{"formula": "CaBe₂P₂(0001)", "sg": "P-3m1", "xc": "r2SCAN+rVV10", "specific surface energy [J/m^2]": 0.83}
{"formula": "NC–Si–Si–Cl dimer with O inserted into the dimer bond", "xc": "Quantum ESPRESSO (PBE, equivalent core)", "core-level shift (CLS) of O 1s [eV]": -0.79, "core-level shift (CLS) of N 1s [eV]": -1.47, "Si 2p chemical shift for the left atom [eV]": 1.58, "Si(2p) core-electron binding energy shift at the right atom [eV]": 1.63}